Calculated properties

According to r2SCAN+rVV10, AuMo₃Te₃ [P6₃/m, No. 176] has a calculated band gap of 0.00 eV.

At the r²SCAN level, Sc6O5N [C2/m] shows a spread of the superconducting gap over the Fermi surface in r2SCAN of 57 %, a coherence length without defects in r2SCAN of 167 nm, a London penetration depth without defects in r2SCAN of 46 nm, a product of λ and the phonons' mean square energy in r2SCAN of 752 meV², a logarithmic mean energy of the phonons that couple in r2SCAN of 34.0 meV and a depairing current density without defects of 28 MA/cm².

According to MS2, SrYAlTiO₆ [Pc, No. 7] has a calculated band gap of 2.40 eV.

According to r²SCAN, a Hf₃Be₂C₄(101) slab [C2/c, No. 15] has a surface energy of 1.92 J/m².